Simulation summary

ωB97X-D3(BJ) gives the gas-phase abstraction Mo((CH3)3CN)2(N(CH3)2)2 + CH3 → Mo((CH3)3CN)2(CH3NCH2)(N(CH3)2) + CH4 a Hirshfeld atomic charge of molybdenum in product 1 of 0.75 e, a d(C–H) of the new bond in the second product of 1.10 Å, a second-product Mayer bond order for the newly created C–H bond of 1.00 and a Hirshfeld atomic charge of C in the second reaction product of -0.17 e. ωB97X-D3(BJ) predicts that the homogeneous gas reaction MoOCl4 + GeH3 → MoOCl3 + GeH3Cl (abstraction route) has a Hirshfeld atomic charge of molybdenum in product 1 of 0.76 e, a d(Ge–Cl) of the new bond in the second product of 2.15 Å, a second-product Mayer bond order for the newly created Ge–Cl bond of 1.01 and a Hirshfeld atomic charge of Ge in the second reaction product of 0.33 e.